crystal  space group  system  method  remark  result
2H-tungsten disulfide  -  Cl interstitial defect (Cl(i)), dopant-favourable growth limit, μ_Cl − μ_Cl(elemental) = -1.2 eV  r²SCAN+rVV10 with HSE06 band edges  a lower state may be missing; not converged with the cell's size; not checked against measurements  defect formation energy at the valence band maximum (q = +1) 3.71 eV; defect formation energy at the valence band maximum (q = -1) 4.52 eV; defect formation enthalpy with the Fermi energy at midgap 3.73 eV
InAs (indium arsenide)  -  substitutional C impurity at the As site (C(As)), at the chemical-potential limit giving the lowest formation energy, Δμ(C) = 0 eV, Δμ(As) = -0.72 eV (elemental references)  r²SCAN+rVV10 with HSE06 band edges + a hydrogenic model with r²SCAN's band mass  not checked against measurements  defect formation energy at the valence band maximum (q = 0) 2.90 eV
tetragonal barium titanate  -  substitutional As impurity at the O site (As(O)), at the 1b position with 2 titanium neighbors averaging 2.05 Å away, atoms exchanged with the elements in their pure form  HSE06  the perfect host is probably unstable at 0 K; an unsure finite-size correction; not checked against measurements  defect formation energy at the valence band maximum (q = +5) -2.24 eV
Si2CN4  Aea2  Al on C's site, with chemical potentials relative to the elements of -3.26 eV for Al and 0 eV for C  r²SCAN with HSE06 band edges  the host itself is unstable; the chemical potentials are unsure; not converged with the cell's size; not checked against measurements  defect formation energy at the valence band maximum (q = +2) 3.32 eV; defect formation energy at the valence band maximum (q = +1) 4.21 eV; defect formation energy at the valence band maximum (q = 0) 5.54 eV; defect formation energy at the valence band maximum (q = -1) 7.91 eV; defect formation enthalpy with the Fermi energy at midgap 5.02 eV